DFT results

Calculations on cubic Ba4 Np1 O12 Zr3 in Im-3m with HSE06 yield a theoretical VBM–CBM gap of 3.23 eV.
Calculations on Na4Cd3PaO8 in R-3m with HSE06 yield a theoretical VBM–CBM gap of 0.00 eV.
Calculations on triclinic C28H28CuN14 in P-1 with HSE06 yield a theoretical VBM–CBM gap of 3.40 eV.
Calculations on tetragonal Fr2 Ga3 in I4/mmm with HSE06 yield a theoretical VBM–CBM gap of 0.19 eV.
Calculations on rhombohedral As3 Li1 O12 Ti2 in R-3c with HSE06 yield a theoretical VBM–CBM gap of 4.28 eV.
Calculations on monoclinic Ag2 F6 Fe1 in C2/m with HSE06 yield a theoretical VBM–CBM gap of 0.00 eV.
Calculations on monoclinic N6 Zn1 in C2 with GW (G0W0@r2SCAN) yield a theoretical VBM–CBM gap of 6.70 eV.
With HSE06, we obtain for monoclinic Mn1 O11 P3 Sr2 in P2_1/c a theoretical VBM–CBM gap of 2.98 eV.